| Compound | Space group | Case | Theory | Remark | Calculated E_g [eV] | observed |
|---|---|---|---|---|---|---|
| Sn2GeSe6 | R-3 | - | HSE06+D3(BJ) | - | 0.92 | - |
| TaNbV2C2 | P3m1 | - | TPSS | - | 0.00 | - |
| Mg3Ga2O6 | R3m | -1.6% (0001) biaxial strain | HSE06 hybrid DFT | - | 4.48 | - |
| MoPdNi2Ge2 | P4mm | uniaxial strain ε = -1.5% along [001] | HSE06 hybrid DFT | - | 0.00 | - |
| Pb4CdSTe4 | R3m | - | HSE12s+SOC | - | 0.32 | - |
| KTl2InF4 | Pm | - | HISS+SOC | - | 2.79 | - |
| Ba2GaO3Cl | P4/nmm | - | AM05 | - | 1.75 | - |
| PtTe | P4_2/mmc | - | r2SCAN meta-GGA | - | 0.00 | PtTe (orthorhombic): band gap = 0 eV (a metal, no gap) |
| Cs3TeO4F | P-43m | - | r2SCAN+D4 | - | 3.85 | - |
| FeIr2Mg3 | P4/mmm | - | HSE06 hybrid DFT | not the ground state | 0.00 | - |
| ZrNb2Si2C5 | R3m | - | DFT-LDA | - | 0.00 | - |
| Y2N | R-3m | - | LDA (VWN) | - | 0.00 | - |